Calculated properties

InSn2Sb3 [I4/mmm]
functional: r²SCAN+rVV10
states at Fermi level with spin-orbit coupling: 0.52 per eV per atom

C6H4B2Cl6N2Se [C2/c]
functional: r²SCAN+rVV10
mean Bader basin volume (C): 10.5 Å³
mean Bader basin volume (H): 6.0 Å³
mean Bader basin volume (B): 2.2 Å³
mean Bader basin volume (N): 11.9 Å³
mean Bader basin volume (Se): 21.2 Å³
mean Bader basin volume (Cl): 30.9 Å³

FeSnF6 [P-1, #2]
functional: r²SCAN+U
Curie Weiss temperature: -8.5 K

RbTlCeCl6 [P-31c, #163]
functional: HSE06
theoretical band gap: 2.39 eV

GdFeCoSi2 [I-4m2]
functional: r²SCAN
mean Bader basin volume (Gd): 16.1 Å³
mean Bader basin volume (Fe): 13.6 Å³
mean Bader basin volume (Co): 13.8 Å³
mean Bader basin volume (Si): 15.6 Å³

Sr6ZnRu2O12 [C2/m]
functional: r²SCAN
Neel temperature: 79 K
mean field temperature: 377 K
Curie Weiss temperature: -419 K
magnon bandwidth: 67 meV
fastest magnon speed: 28 km/s
slowest magnon speed: 1.7 km/s

CaScNi2Al4 [Amm2, #38]
functional: r²SCAN
interband ε2 (3 eV): 12
interband ε2 (5 eV): 8.0

Ca2Rh4PtSb3 [P-4m2, #115]
functional: r²SCAN
nearest neighbours (Rh–Sb): 2.52 Å
nearest neighbours (Rh–Pt): 2.62 Å
nearest neighbours (Ca–Rh): 3.25 Å